Simulation summary

Ru (0001), bare, reaction SiMe3(NEt2) → C7H18NSi* + H* (by C-H scission; SiMe3(NEt2) = (diethylamino)trimethylsilane), simulation cell cross-section 1.01 nm² / rev-vdW-DF2//r2SCAN+rVV10 (remark: not checked against measurements) / ΔE_rxn (separated reactants → adsorbed products, surface annealed) -1.62 eV